Calculated properties

crystal & case & method & remark & reactive adsorption energy relative to the gas-phase molecule (negative = exothermic) [eV] \\
\hline
SiBr$_4$ on clean Ge(100)-p(2×2) with buckled dimers & coverage 0.78 per nm², reacted: split into SiBr3 (on Ge) and Br (on Ge), 1 Br-Si bond opened & rev-vdW-DF2//r2SCAN+rVV10 & the same calculation in r2SCAN+rVV10 missed its lab check; other products may be lower & -1.89 \\